When a substrate-free Hf0.5Zr0.5O2 film 2 cation layers thick, cut parallel to the (001) plane of the tetragonal P42/nmc crystal (indexed on a 3.6 × 3.6 × 5.2 Å cell, Hf and Zr in alternate planes, with 2 H2O taken up on each face per 26 Å² cell) is calculated with LDA on r2SCAN+rVV10 geometries (remark: the same calculation in r2SCAN+rVV10 missed its lab check; it may have no barrier to the lower form; only metastable), the surface energy (mean of both faces, relative to the crystal and free H2O at 0 K) is -0.5 J m-2.
We ran LDA on r2SCAN+rVV10 geometries on a (-201)-oriented freestanding β-Ga2O3 (C2/m) film 4 cation layers thick (indexed on a 12.2 × 3.0 × 5.8 Å cell, bare) (remark: not checked against measurements) and found that its surface energy (mean of both faces) is 1.1 J m-2.